Formula & Space group & System & Method & Remark & Result \\
\hline
InGaN2 & R-3m & -3% biaxial strain in the (0001) plane, other dimensions held & GGA-PBEsol & - & average nearest-neighbour interatomic distance 2.143 Å; distance from gallium to the closest atom in its first coordination shell 2.105 Å; maximum distance from Ga to its first-shell neighbors 2.105 Å \\
tetragonal InAl$_{2}$Sb$_{2}$As & I$\bar{4}$m2 & - & PET-OMat-S (machine-learned potential) & without LO-TO splitting & highest Γ-point phonon frequency 324 cm^-1 \\